Computed values

An O atom (bonded to C and Si) of intact adsorbed Si(OEt)4 on clean monoclinic HfO2(-111) surface (coverage = 0.76/nm2) was studied in r²SCAN+rVV10, where its oxygen–carbon bond length equals 1.42 Å, its oxygen–silicon bond length equals 1.68 Å and its vertical distance above the highest heavy atom of the adsorbate-free surface equals 2.9 Å.